Computed values

crystal; space group; case; method; remark; result
RhFeSe2; P-4m2; Te substitutional on Se, with 12.5% tellurium; rVV10; doubtful; "density of states within about 0.4 eV of the Fermi level 0.703 states/eV per atom; largest spin moment on one atom 2.161 μB"
Hf4ScN4; I4/m; neutral missing Sc atom, 36-atom host supercell, chemical potentials taken from the elemental phases; PBEsol; -; defect formation energy 2.9 eV